Calculated properties

Formula, Symmetry, Method, Result
SrCr(PO4)2, P-1, r²SCAN+U, saturation magnetization 0.15 T
HfNi₆Al₆ intermetallic, No. 71, DFT (r2SCAN), plasma energy 3.38 eV; root mean square (RMS) electron velocity on the Fermi surface 3.41 ×10⁵ m/s; resistivity–mean free path product (ρλ) 17.3 ×10⁻¹⁶ Ω m²; smallest intraband plasma frequency 2.48 eV; maximum Drude plasma frequency 4.69 eV; ρ × λ (best axis) 10.4 ×10⁻¹⁶ Ω m²